Computed values

ordered MgSn₀.₅Si₀.₅As₂ in I4̄, no. 82, T = 600 K / r²SCAN+rVV10 / third-order anharmonic force in classically sampled thermal configurations as a percent of the harmonic force: 25 / percentage of the inverse lifetime of heat-carrying phonons due to four-phonon collisions: 18 / percentage contribution of tunneling to thermal conductivity: 2
PtCr₂O₆ in Pnnm, no. 58, T = 300 K / r²SCAN+U / third-order anharmonic force in classically sampled thermal configurations as a percent of the harmonic force: 13 / percentage of the inverse lifetime of heat-carrying phonons due to four-phonon collisions: 2 / percentage contribution of tunneling to thermal conductivity: 1